| compound | symmetry | case | theory | remark | result |
|---|---|---|---|---|---|
| CsI4 | No. 14 | (001) facet, film thickness 20.4 Å | HSE | - | E_vac − E_VBM 6.08 eV |
| RuCo2PtAl4 | No. 65 | - | r²SCAN+rVV10 | - | density of electronic states g(E) within roughly 0.4 eV on either side of the Fermi level 0.327 states/eV per atom |
| Ga4NAs2Sb | I-42m | - | GGA-PBEsol | - | formation energy -0.21 eV atom⁻¹ |
| TiTa2NbC4 | No. 160 | neutral Nb-on-Ta antisite defect (site 1 of 2), periodic cell with 32 atoms | LAK | - | density of electronic states g(E) within roughly 0.4 eV on either side of the Fermi level 0.302 states/eV per atom |
| La2Ir4NiGe3 | No. 115 | Pt replacing Ir (site 2 of 3), 1 of 12 replaced | r²SCAN+SOC | - | density of electronic states g(E) within roughly 0.4 eV on either side of the Fermi level 0.625 states/eV per atom |
| Heusler Co2MnGa | Fm-3m | Nb substituting for Ga, 1 in 8 | r²SCAN+rVV10 | - | density of electronic states g(E) within roughly 0.4 eV on either side of the Fermi level 0.693 states/eV per atom; spin polarization near EF 8.14 %; net magnetic moment of the simulation cell (spin only) 36.59 μB; largest on-site spin moment 3.162 μB |
| IrPt | No. 129 | Cu replacing Ir, 1 of 16 replaced | HSE | - | substitution energy -0.05 eV |
| NaMnCl3 | R-3 | neutral Na vacancy, 30-atom cell, from the pure elements | DFT-LDA | doubtful: it includes the strain energy of another functional's geometry | E_form 3.14 eV |
| FeCo3Ni3 | No. 160 | - | MEAM (force field) | - | bulk modulus K 213 GPa |
| LaScRhSi2 | No. 119 | (100) facet, film thickness 4.2 Å | r²SCAN | doubtful | density of electronic states g(E) within roughly 0.2 eV on either side of the Fermi level 0.677 states/eV per atom |
| IrCoRhAl4 | No. 38 | - | vdW-DF3-opt2 | - | computed energy gap 0.00 eV |
| VMoP2 | No. 164 | neutral vanadium vacancy, periodic cell with 36 atoms | GGA-PBEsol | - | density of electronic states g(E) within roughly 0.4 eV on either side of the Fermi level 0.462 states/eV per atom |
| Ag3Cu | No. 129 | (100) facet, film thickness 4.3 Å | r²SCAN | doubtful | work function Φ 4.22 eV |
| La3NiSi3 | Imm2 | - | GGA-PBEsol | - | density of electronic states g(E) within roughly 0.2 eV on either side of the Fermi level 0.811 states/eV per atom |
| Ga7N2P2As3 | No. 1 | neutral P-on-N antisite defect (site 1 of 2), 28-atom host supercell, chemical potentials taken from the elemental phases | SevenNet-0 (machine-learned potential) | - | E_form -0.78 eV |
| Ru8Si3Ge | Pm | - | PET-OMat-S (machine-learned potential) | - | speed of sound (shear waves, polycrystal) 3.143 km s⁻¹; elastic-constant Debye temperature TD 441.1 K |
| ZrPtSSe3 | Pm | neutral S-on-Se antisite (site 3 of 3), 24-atom cell, from the pure elements | vdW-DF-cx | doubtful: it includes the strain energy of another functional's geometry | E_form -0.40 eV |
| Y3RhSi3 | No. 2 | Ge replacing Si (next to 1 Rh, 1 Si and 7 Y), 1 of 12 replaced | r²SCAN | - | substitution energy -0.17 eV |
| NbW2MoS8 | No. 44 | Bi replacing W, 1 of 4 replaced | rVV10 | - | substitution energy 5.16 eV |
| RuRhCo | No. 107 | - | GGA-PBEsol | without LO-TO splitting | highest optical phonon frequency at Γ 263 cm-1 |
| Pd8AgTe2 | C2/m | (110) surface, 7.8 Å film | DFT-LDA | - | work function Φ 4.91 eV |
| Fe5Ni | - | thin (010)-oriented layer, thickness ≈ 15 Å, indexed as {110} in the underlying cubic cell | HSE | not the ground state; doubtful: the result may owe much to the strain of another method's geometry | density of electronic states g(E) within roughly 0.2 eV on either side of the Fermi level 0.323 states/eV per atom; spin polarization near EF -34.33 %; largest on-site spin moment 3.276 μB |
| Sr2MnPt7P3 | No. 22 | S replacing P (4-fold site), 1 of 6 replaced | GGA-PBEsol | - | density of electronic states g(E) within roughly 0.4 eV on either side of the Fermi level 0.343 states/eV per atom; spin polarization near EF 14.79 %; net magnetic moment of the simulation cell (spin only) 9.393 μB; largest on-site spin moment 4.086 μB |
| MoIr2 | Pnma | (100) surface, 7.1 Å film | HSEsol | - | computed energy gap 0.00 eV |